a mean-field microkinetic model on optB88-vdW//rev-vdW-DF2 (worse than guessing on published processes) gives Ir growth on Ir(211) by thermal ALD with alternating Ir(CH2CHCHCH2)Cp and N2H4 pulses (doses: 10 Pa for 2 s then 100 Pa for 10 s, with 5 s purges) (remark: this model missed its lab check; every site acts as a step edge in the model; the precursor already loosens a ligand as it lands; the model has no sink for the precursor's carbon, so any that stays limits growth; self-limited growth) a net growth per cycle (GPC) of Ir at 400 °C of 13 atoms/nm².